Formula; Symmetry; Case; Functional; Remark; Result
MnCoNi6; P4/mmm; +4.5% shear strain between [100] and [001]; MACE-MPA-0 (machine-learned potential); -; "strain energy 9.097 meV atom⁻¹; stress in shear 5.781 GPa"
Li2CoCl4; Cmmm; -; GGA-PBE; -; atomic volume 19.6 Å³/atom
ordered Hg₀.₅Zn₀.₅S; P3m1; -; GGA-PBEsol; -; incompressibility 66 GPa
TaNbC; P3m1; P3m1 order with 33% unlike pairs; PET-OMat-S (machine-learned potential); -; ΔH_f -0.57 eV/atom
NaLaHf₂O₆; Fm-3m; -; TPSS; doubtful; m_h* (harmonic average over directions) 1.505 m_0
boron monoarsenide; F-43m; on the lattice of BP; GGA-PBEsol; -; m_h* (harmonic average over directions) 0.229 m_0
ScGaAlN₃; Cmcm; -; SevenNet-l3i5 (machine-learned potential); -; incompressibility 217 GPa
GaAl₅As₆; Pmm2; -; GLLB-SC; doubtful; average electron effective mass 0.35 m_0